Compound & Symmetry & Case & Method & Result \\
\hline
Mg$_2$Cu$_3$Sb (magnesium copper antimonide) & P$\bar{3}$m1 & - & DFT-HSE06 & density of states within about 0.2 eV of the Fermi level 0.230 states/eV per atom; elastic constant C11 108.8 GPa; elastic constant C12 61.11 GPa; elastic constant C13 48.43 GPa; elastic constant C33 101.0 GPa; elastic constant C44 -3.50 GPa \\
EuAgSeF & P4/nmm & +2% uniaxial strain along [110] & SOGGA & density of states within about 0.2 eV of the Fermi level 2.544 states/eV per atom; spin polarisation near the Fermi level 98.63 %; largest spin moment on one atom 6.588 μB; energy relative to the unstrained cell 1.744 meV/atom; uniaxial stress, positive in tension 1.546 GPa \\